Simulation summary

r2SCANh gives TiGaHgLaO6 [Pc] an ε_inf of 5.35, a minimum optical phonon frequency at q = 0 of 52 cm-1 and an ω_max(Γ) with LO–TO splitting of 774 cm-1.